| crystal | case | theory | remark | ν̃_harm [cm-1] |
|---|---|---|---|---|
| amorphous SiO2 surface carrying 4.1 × 10¹⁴ OH/cm² | band of the Mo-Cl stretch of Cl bonded to Mo (one mode per cell) at the reacting site after the step O-H* + O-MoCl4* → (O)2MoCl3* + HCl (earlier: MoCl5 binds at O-H and loses Cl as HCl), 1.5 nm² cell | GGA-PBEsol | such values missed their lab check in r2SCAN+rVV10; one small patch, and a learned potential made the glass; another conformer than in r2SCAN+rVV10; the product may have lower forms; less sure, as it couples to atoms that were held | 393 |